DFT results

Q: What does PBEsol give for TaNbAsP (space group Imm2)?
A: The density of states within about 0.2 eV of the Fermi energy is 0.163 states/eV per atom and the mean Fermi speed is 3.522 10⁵ m/s.

Q: What does PBE give for the neutral Hf vacancy in hafnium titanium iridium silicide (HfTiIr2Si4) (space group Pm) (calculated in a cell of 32 atoms)?
A: The density of states within about 0.4 eV of the Fermi energy is 0.503 states/eV per atom.

Q: What does PBEsol give for SiGe7 (space group P-43m)?
A: The atomic volume is 23 A^3/atom.

Task: estimate the PBEsol result for N substituting for O in Cs2O (space group Pnnm) (1 in 8).
Answer: a-axis lattice constant 6.297 Å, unit cell dimension b 7.183 Å, lattice constant c 4.226 Å, average nearest-neighbor distance at the 4-coordinate dopant site 2.850 Å and lattice volume change on a per-atom basis 0.616 %

Q: What does PET-OMAD-S (machine-learned potential) give for the (001) surface of Au-Ag compound Au3Ag2 (space group Immm) (7.2 Å slab)?
A: The surface energy per unit area is 1.2 J/m2.

Task: estimate the PBEsol result for Cd2Zn3S4Se (space group R3m).
Answer: G_Hill 24.55 GPa, VRH-averaged elastic modulus E 65.63 GPa, second-order elastic constant C11 98.97 GPa and second-order elastic constant C12 51.54 GPa

Q: What does PBE give for Li2NbBiO6 (space group R-3)?
A: The atomic volume is 12 A^3/atom.

Task: estimate the PBE result for the (100) surface of ZrO2 (space group P42/nmc) (21.7 Å film).
Answer: electron affinity 2.3 eV
When ZrO2 (phase not stated) is measured, the electron affinity is 2.5 eV.

Q: What does PBEsol give for Ni (space group Fm-3m)?
A: The density of states within about 0.2 eV of the Fermi energy is 1.630 states/eV per atom, the mean Fermi speed is 2.920 10⁵ m/s, the electron spin polarization in an energy window around E_F is -79.28 % and the maximum atom-resolved spin moment is 0.659 μ_B.
In experiments on it, the ordered moment is 0.6 μB (fcc, for Ni, 0 K, neutron diffraction).

Q: What does PBE give for Cu3NbSeS3 (space group R3m)?
A: The crystal density is 4.375 g/cm³, the mean nearest-neighbour (NN) spacing is 2.348 Å, the a-axis lattice constant is 7.973 Å, the lattice constant c is 9.488 Å, the average distance from S to its 4 nearest neighbors is 2.352 Å and the average distance from Se to its 4 nearest neighbors is 2.496 Å.

Task: estimate the MACE-MPA-0+D3(BJ) (machine-learned potential) result for HfZrBr6Cl2 (space group P1).
Answer: atomic volume 31 A^3/atom

Q: What does PET-MAD-S 1.6 (machine-learned potential) give for ZrBrCl (space group P4/nmm)?
A: The formation enthalpy is -1.1 eV atom⁻¹.

Q: What does r2SCAN give for InH2F (space group P4/mmm)?
A: The a-axis lattice constant is 3.752 Å and the lattice constant c is 4.290 Å.

Q: What does r2SCAN give for the (100) surface of Nb-Ni compound NbNi3 (space group Pmmn) (6.3 Å slab)?
A: The surface energy per unit area is 2.3 J/m2.

Task: estimate the r2SCAN+D3(BJ) result for a (010)-oriented Sn2Si3CGe4 surface (space group Cm) (5.8 Å slab) (remark: doubtful: it includes the strain energy of another functional's geometry).
Answer: surface energy per unit area 1.0 J/m2

Task: estimate the r2SCAN result for the Ag-In compound AgIn (space group C2/m).
Answer: a-axis lattice constant 5.111 Å, unit cell dimension b 3.562 Å, lattice constant c 4.920 Å, crystal density 8.808 g/cm³, mean nearest-neighbour (NN) spacing 2.864 Å and lattice angle β of the conventional cell 110.4 degrees

Q: What does PBEsol give for Ge2BiSb3Te8 (space group Cm)?
A: The formation enthalpy is 0.0 eV atom⁻¹.

Task: estimate the PBE result for the (001) surface of Au-Be compound AuBe (space group P2_13) (4.7 Å slab) (remark: doubtful: it includes the strain energy of another functional's geometry).
Answer: surface energy per unit area 1.1 J/m2

Task: estimate the PBEsol result for a N dopant on an O site (site 1 of 3) in GeTi3O8 (space group C222) (4.17% N doping).
Answer: a-axis lattice constant 5.308 Å, unit cell dimension b 9.580 Å, lattice constant c 5.302 Å, average nearest-neighbor distance at the 3-coordinate dopant site 1.972 Å and lattice volume change on a per-atom basis 0.380 %

Task: estimate the rev-vdW-DF2 result for Sn2Ge2Se3Te (space group Pm).
Answer: hole effective mass m_h* harmonically averaged over directions 0.275 m0

Task: estimate the PBEsol result for scandium indium gallium nitride (Sc3InGa2N6) (space group C2/m) (remark: doubtful).
Answer: hole effective mass m_h* harmonically averaged over directions 0.598 m0

Task: estimate the PBE result for the (010) surface of FeB-type LaSi (space group Pnma) (6.0 Å film).
Answer: electron work function 3.0 eV

Task: estimate the HSE06@PBE result for a (001)-oriented GeSiO4 surface (space group P2_1) (14.1 Å slab).
Answer: calculated band gap 4.8 eV

Q: What does LDA give for a neutral Mg self-interstitial in Mg2SnSiN4 (space group I-4) (32-atom supercell, referenced to the pure elements)?
A: The defect formation energy is 4.2 eV.

Task: estimate the HSE06 result for a (010)-oriented GeSi2N4 surface (space group P2_1/m) (4.4 Å slab).
Answer: electron affinity 4.9 eV

Task: estimate the MACE-MPA-0 (machine-learned potential) result for a C dopant on a N site (next to 4 In and 2 Y) in yttrium indium nitride (YIn3N4) (space group Pm-3m) (on 1 of 16 sublattice sites).
Answer: substitutional energy 2.6 eV

Q: What does PBEsol give for the (110) surface of MoGeSi (space group I4mm) (4.6 Å film)?
A: The density of states within about 0.2 eV of the Fermi energy is 0.749 states/eV per atom.

Task: estimate the r2SCAN result for a (001) surface slab of Sn (ca. 9 Å thick).
Answer: density of states within about 0.2 eV of the Fermi energy 0.500 states/eV per atom

Q: What does PBEsol give for Bi substituting for Sn in HfSnSiGeO8 (space group Imm2) (1 in 4)?
A: The maximum atom-resolved spin moment is 0.185 μ_B.

Q: What does PBE give for a (001)-oriented cubic CoGe surface (7.0 Å slab)?
A: The electron work function is 4.5 eV.

Task: estimate the PET-MAD-S 1.6+D3(BJ) (machine-learned potential) result for tungsten molybdenum sulfide (WMoS4) (space group C2/m).
Answer: formation enthalpy -1.0 eV atom⁻¹

Q: What does optB88-vdW give for a (001)-oriented wolframite InTaO4 surface (5.2 Å slab)?
A: The calculated band gap is 2.7 eV.